First-principles data

[r2SCAN] Ba₂Cs₂Nb₂O₁₀Ti (space group Cmce, No. 64): elongation of the Wulff shape = 1.23, equilibrium morphology flatness = 1.54, percentage of total facet area from the dominant form in the equilibrium morphology = 42 %, area-weighted mean surface energy from the Wulff construction = 0.44 J m-2, energy of formation of a 5 nm nanocrystal = -2.871 eV/atom, equilibrium morphology sphericity = 0.86
[r2SCAN] Bi₅Nb₂O₁₂ (space group C2/m, No. 12): elongation of the Wulff shape = 1.06, equilibrium morphology flatness = 1.99, equilibrium morphology sphericity = 0.83
[r2SCAN+rVV10] Ca₂F₆Pb (space group I4/mmm, No. 139): elongation of the Wulff shape = 1, equilibrium morphology flatness = 1.16, percentage of total facet area from the dominant form in the equilibrium morphology = 89 %, area-weighted mean surface energy from the Wulff construction = 0.48 J m-2, energy of formation of a 5 nm nanocrystal = -3.641 eV/atom, equilibrium morphology sphericity = 0.88
[r2SCAN+rVV10] Mg20Sb13 (space group P-3) (remark: with most of the surface rearranged): elongation of the Wulff shape = 1, equilibrium morphology flatness = 1.05, area-weighted mean surface energy from the Wulff construction = 0.63 J m-2, energy of formation of a 5 nm nanocrystal = -0.324 eV/atom, equilibrium morphology sphericity = 0.93